Computed values

## polar orthorhombic (Pca2_1) Hf₀.₅Zr₀.₅O₂, Si on 3.12% of cation sites, uncompensated O vacancies on 3.12% of O sites, stress-free, one quasi-random Zr16Hf15SiO62 cell, single domain, axis 1 the long one and 3 along the polarization as counted from fluorite
HSE06 results
remark: not checked against measurements
elastic modulus C44: 86 GPa
elastic modulus C55: 83 GPa
elastic modulus C66: 113 GPa

## polar Pca2₁ Hf₀.₅Zr₀.₅O₂ with cation-site fractions of 3.12% Al and 3.12% Ta, stress-free, one quasi-random Hf15Zr15AlTaO64 cell, single domain, axis 1 the long one and 3 along the polarization as counted from fluorite
HSE06 results
remark: not checked against measurements
elastic modulus C44: 90 GPa
elastic modulus C55: 79 GPa
elastic modulus C66: 121 GPa

## Be-doped polar orthorhombic HfO₂ (Pca2₁) with Be on 6.25% of cation sites and charge-compensating vacancies on 3.12% of O sites, stress-free, one quasi-random Hf30Be2O62 cell, single domain, axis 1 the long one and 3 along the polarization as counted from fluorite
r²SCAN results
remark: not checked against measurements
elastic modulus C44: 81 GPa
elastic modulus C55: 68 GPa
elastic modulus C66: 103 GPa

## polar orthorhombic (Pca21) ZrO2 with Gd on 12.5% of the cation sites, Ti on 6.25% of the cation sites and compensating vacancies on 3.12% of the O sites, stress-free, one quasi-random Zr26Gd4Ti2O62 cell, single domain, axis 1 the long one and 3 along the polarization as counted from fluorite
r²SCAN+rVV10 results
remark: not checked against measurements; the polar phase is strongly distorted
elastic modulus C44: 71 GPa
elastic modulus C55: 64 GPa
elastic modulus C66: 81 GPa

## La-doped polar orthorhombic HfO₂ (Pca2₁) with La on 6.25% of cation sites and charge-compensating vacancies on 1.56% of O sites, (001) film at -3% biaxial strain, one quasi-random Hf30La2O63 cell, single domain, axis 1 the long one and 3 along the polarization as counted from fluorite
PBEsol results
remark: not checked against measurements
elastic modulus C44: 88 GPa
elastic modulus C55: 92 GPa
elastic modulus C66: 135 GPa

## Ca-doped polar orthorhombic ZrO₂ (Pca2₁) with Ca on 3.12% of cation sites and charge-compensating vacancies on 1.56% of O sites, (111) film at +3% biaxial strain, one quasi-random Zr31CaO63 cell, single domain, axis 1 the long one and 3 along the polarization as counted from fluorite
PBEsol results
remark: not checked against measurements
elastic modulus C44: 59 GPa
elastic modulus C55: 29 GPa
elastic modulus C66: 65 GPa

## Sr-doped polar orthorhombic Hf₀.₅Zr₀.₅O₂ (Pca2₁) with Sr on 6.25% of cation sites and charge-compensating vacancies on 3.12% of O sites, stress-free, one quasi-random Hf15Zr15Sr2O62 cell, single domain, axis 1 the long one and 3 along the polarization as counted from fluorite
PBEsol results
remark: not checked against measurements
elastic modulus C44: 81 GPa
elastic modulus C55: 72 GPa
elastic modulus C66: 99 GPa

## La-doped polar orthorhombic Hf₀.₅Zr₀.₅O₂ (Pca2₁) with La on 6.25% of cation sites and charge-compensating vacancies on 1.56% of O sites, (111) film at 0% biaxial strain, one quasi-random Hf15Zr15La2O63 cell, single domain, axis 1 the long one and 3 along the polarization as counted from fluorite
LDA results
remark: not checked against measurements
elastic modulus C44: 86 GPa
elastic modulus C55: 84 GPa
elastic modulus C66: 117 GPa

## orthorhombic Pca2_1 HfO₂:Si with Si on 6.25% of cation sites and the dopants put into adjacent cation planes in turn, the planes normal to the polar phase's c axis, stress-free, Hf30Si2O64 cell, single domain, axis 1 the long one and 3 along the polarization as counted from fluorite
r²SCAN+rVV10 results
remark: not checked against measurements
elastic modulus C44: 86 GPa
elastic modulus C55: 59 GPa
elastic modulus C66: 109 GPa

## polar orthorhombic (Pca21) HfO2 with Si on 3.12% of the cation sites, stress-free, one quasi-random Hf31SiO64 cell, single domain, axis 1 the long one and 3 along the polarization as counted from fluorite
PBEsol results
remark: not checked against measurements
elastic modulus C44: 85 GPa
elastic modulus C55: 77 GPa
elastic modulus C66: 117 GPa

## vacancy-compensated HfO₂:Y (space group Pca21, 12.5 at.% Y on a cation basis, 3.12% of O sites empty, dopants filling neighboring cation planes ⊥ c in turn), stress-free, Hf28Y4O62 cell, single domain, axis 1 the long one and 3 along the polarization as counted from fluorite
PBEsol results
remark: not checked against measurements; a more distorted form of the stress-free polar phase is lower
elastic modulus C44: 80 GPa
elastic modulus C55: 77 GPa
elastic modulus C66: 105 GPa

## Al- and F-doped o-HfO₂ (Pca2₁), Al on 3.12% of cation sites and F on 1.56% of anion sites, stress-free, one quasi-random Hf31AlO63F cell, single domain, axis 1 the long one and 3 along the polarization as counted from fluorite
HSE06 results
remark: not checked against measurements
elastic modulus C44: 95 GPa
elastic modulus C55: 83 GPa
elastic modulus C66: 126 GPa

## polar orthorhombic (Pca21) HfO2 with Y on 6.25% of the cation sites and compensating vacancies on 1.56% of the O sites, with the dopants filling adjacent cation planes in turn, normal to the polar phase's c axis, stress-free, Hf30Y2O63 cell, single domain, axis 1 the long one and 3 along the polarization as counted from fluorite
LDA results
remark: not checked against measurements
elastic modulus C44: 89 GPa
elastic modulus C55: 91 GPa
elastic modulus C66: 130 GPa

## Sb-doped polar orthorhombic ZrO₂ (Pca2₁) with Sb on 18.8% of cation sites and charge-compensating vacancies on 4.69% of O sites, stress-free, one quasi-random Zr26Sb6O61 cell, single domain, axis 1 the long one and 3 along the polarization as counted from fluorite
r²SCAN+rVV10 results
remark: not checked against measurements
elastic modulus C44: 74 GPa
elastic modulus C55: 58 GPa
elastic modulus C66: 91 GPa

## Dy-doped polar orthorhombic ZrO₂ (Pca2₁) with Dy on 12.5% of cation sites and charge-compensating vacancies on 3.12% of O sites, stress-free, one quasi-random Zr28Dy4O62 cell, single domain, axis 1 the long one and 3 along the polarization as counted from fluorite
r²SCAN+rVV10 results
remark: not checked against measurements; a more distorted form of the stress-free polar phase is lower
elastic modulus C44: 70 GPa
elastic modulus C55: 68 GPa
elastic modulus C66: 99 GPa

## Mg-doped polar orthorhombic HfO₂ (Pca2₁) with Mg on 3.12% of cation sites and charge-compensating vacancies on 1.56% of O sites, (001) film at -3% biaxial strain, one quasi-random Hf31MgO63 cell, single domain, axis 1 the long one and 3 along the polarization as counted from fluorite
r²SCAN results
remark: not checked against measurements
elastic modulus C44: 95 GPa
elastic modulus C55: 103 GPa
elastic modulus C66: 151 GPa